DFT results

c-boron nitride, Mg on the B site complexed with Mg on the B site, charge -1, spin 1/2, about C2v symmetry, nucleus: N with 4 B at 1.54 to 1.58 Å, 2.37 Å from the atom with the most spin, mean of 4 alike by r2SCAN on HSE06 geometries (remark: in a test radical the isotropic part was over 25% off the all-electron value) → isotropic ¹⁴N hyperfine coupling a 4.18 MHz, axial ¹⁴N hyperfine coupling b (A∥ = a + 2b) 2.37 MHz
rutile TiO2 with 1 La for Ti and 1 V for Ti in 16 formula units, lowest arrangement found, stress-free, space group P1, the ideal rutile cell's axes a ≤ b by DFT (PBEsol) (remark: the same calculation in PBEsol on the r2SCAN+rVV10 structure missed its lab check; the rutile cell is partly reconstructed; the rutile cell can't hold a distortion that may lower it) → optical permittivity along a 6.70, optical permittivity along b 6.72, optical permittivity along c 8.07
non-crystalline In-Ga oxide of metal composition In:Ga = 2:1, O atom (neighbours Ga at 1.86 Å (which has 4 O), In at 2.25 Å (5 O), In at 2.35 Å (6 O), In at 2.41 Å (6 O); 2.4 Å from the defect) at an O vacancy (charge 0; the missing O was bonded to 1 In and 2 Ga; nearest metals Ga at 1.7 Å, Ga at 2.0 Å, In at 2.4 Å, In at 2.9 Å and Ga at 3.7 Å) by r2SCAN with a full core hole (remark: such values missed their lab check; a learned potential made the glass; it may ionize in a larger cell) → shift of the onset of the O K-edge absorption (relative to the same atom without the defect) -0.42 eV, shift of the centroid of the O K-edge absorption (relative to the same atom without the defect) -0.20 eV
SiO$_2$/Si$_3$N$_4$, N atom (bonded to 2 Si at 1.61 to 1.64 Å with an angle of 117°; 0.0 Å from the defect's centre; 4.4 Å into the amorphous Si3N4 from the interface) at an N dangling bond (backed by two Si) (charge -1; 4.4 Å into the amorphous Si3N4 from the interface) in a stack by PBEsol ΔSCF on HSE06 geometries (remark: atoms' shifts narrowly missed their lab check; one small model of the interface) → core-level N 1s binding-energy shift (relative to the mean line inside the amorphous Si3N4 without the defect) -2.43 eV, initial-state part of the N 1s shift (relative to the mean line inside the amorphous Si3N4 without the defect) -2.35 eV, final-state (screening) part of the N 1s shift (relative to the mean line inside the amorphous Si3N4 without the defect) -0.08 eV
post-reaction complex of the ligand exchange AlF$_3$ + BBr$_3$ → AlBrF$_2$ + BBr$_2$F in the gas phase, spin-zero state by PBE0-D3(BJ)//ωB97X-D3(BJ) (remark: not checked against measurements) → enthalpy at 298 K relative to the separated reactants -125.4 kJ/mol
hafnon (hafnium silicate), Si-on-Hf antisite defect complexed with P on the Si site, charge 0, spin 1/2, about C1 symmetry, nucleus: Hf with 8 O at 2.11 to 2.26 Å, 6.21 Å from the atom with the most spin by hybrid DFT (HSE06) (remark: the isotropic part lacks core polarization) → principal ¹⁷⁷Hf hyperfine value (smallest in size) 2.17 MHz, principal ¹⁷⁷Hf hyperfine value (middle in size) 2.19 MHz, principal ¹⁷⁷Hf hyperfine value (largest in size) 2.54 MHz
amorphous oxide with a metal composition of In:Ga:Zn = 2:3:1, Ga atom (bonded to 4 O at 1.82 to 1.91 Å) (the higher in coupling of 2 such), melt-quench model no. 7, without defects by DFT (r2SCAN) (remark: such values missed their lab check; a learned potential made the glass; the sign means little, as η is near 1) → quadrupole coupling C_Q of ⁷¹Ga 24.6 MHz, field-gradient asymmetry η 0.90
Co-doped layered hexagonal ZnO (4.17% of cation sites, layers held flat), fully relaxed Zn$_{46}$Co$_2$O$_{48}$ supercell, one special quasi-random structure by r2SCAN+rVV10 → volume per cation site 22.40 Å³, c/a ratio 1.301, net spin moment of the cell (from a start with parallel spins) 6 μB
am-Ga$_2$O$_3$, Ga atom (bonded to 5 O at 1.88 to 2.02 Å), melt-quench model no. 5, without defects by DFT (r2SCAN) (remark: such values missed their lab check; a learned potential made the glass) → quadrupole coupling C_Q of ⁷¹Ga 9.9 MHz, field-gradient asymmetry η 0.74
CHOH on C$_2$H$_5$-precovered Ru(0001) (4.9 C$_2$H$_5$/nm²), 1.02 nm² of surface per periodic cell by rev-vdW-DF2 (remark: the layer rearranges into a higher form than its reference, and a lower one may exist; an adsorbed state may be short-lived; the layer has a lower arrangement that the search missed; the search may have missed a lower arrangement of the layer) → net Bader charge on the adsorbate -0.41 e, work function change on adsorption 0.25 eV, highest harmonic wavenumber of the adsorbate 3578 cm-1
C substituting for Si at the Σ3 (111)[1-10] symmetric tilt grain boundary in diamond-cubic Si, substituting on the most compressed Si site, charge 0, one solute atom per 1.16 nm² by DFT (r2SCAN) (remark: not checked against measurements) → segregation energy from a substitutional site in bulk Si (negative if bound) 0.16 eV
germanium-I, S at a substitutional site complexed with Bi at a substitutional site, at the measured lattice, charge 0, spin 1/2, about Cs symmetry, nucleus: Ge with 4 Ge at 2.44 to 2.45 Å, 2.44 Å from the atom with the most spin, mean of 2 alike by r2SCAN on HSE06 geometries (remark: this charge is never the stable one; sensitive to the k-mesh; the isotropic part lacks core polarization) → isotropic ⁷³Ge hyperfine coupling a -21.9 MHz, axial ⁷³Ge hyperfine coupling b (A∥ = a + 2b) -2.44 MHz
TeO$_2$(C$_2$H$_3$O$_2$)(OH)$_3$²⁻ (aq), octahedral, singlet, ligand bound by 1 carboxyl O; ligand, in any protonation state: acetate by ωB97M-V/SMD//B3LYP-D4 with no outer waters → Wiberg bond order from Te to the ligand's carboxyl O 0.24, Wiberg bond order from Te to oxo 0.90, lowest Wiberg bond order from Te to hydroxide 0.52, highest Wiberg bond order from Te to hydroxide 0.58
fluorinated Ia-3 Y$_2$O$_3$(111) carrying 9.3 F per square nanometre, etch step *YF2 + *O + HF(g) + HF(g) → *YF2-F + *O-H + HF(g) (HF splitting its H-F bond over YF2 and O, with a second HF as the proton's relay), Y site with starting neighbours O 2.20, O 2.22, O 2.28, O 2.33, F 2.29, F 2.38 Å, cell area 1.94 nm² by RPBE//r2SCAN+rVV10 (remark: not checked against measurements; no saddle was found; the barrier from the intact adsorbed state is unknown; the surface has many forms, and lower ones may exist) → overall barrier (largest rise from any state to a later one, desorption included) 0.55 eV
the reaction HCHO* → CH2* + O* on Ir(111) precovered with 2.9 CH2CHCH2 per nm², 1.03 nm² cell by harmonic transition-state theory on rev-vdW-DF2 (remark: this method missed its lab check on clean surfaces' barriers; any barrier to entering the layer is left out) → log10 of the reaction probability per collision from the gas (300 °C, if the layer doesn't block it) -4.3
reaction of the OH⁻ anion with Cd(OH)(H$_2$O)$_2$–TeH (model compound for CdTe) that cleaves the Cd–Te linkage in water, with 3 extra water molecules treated explicitly, 1 mol L⁻¹ etchant, via hydrolysis by ωB97M-V/C-PCM//B3LYP-D4 (remark: this method missed its lab check; the metal has fewer neighbors than in many solids, so may react far more easily than its film; the metal may hold too few waters; ωB97M-V's barriers on metals are below measured ones) → Gibbs energy barrier at 25 °C (largest rise from the reactants or any minimum reached first) 68.7 kJ/mol, log10 of the Eyring rate per bond in s⁻¹ (25 °C, 1 mol/L of etchant) 0.8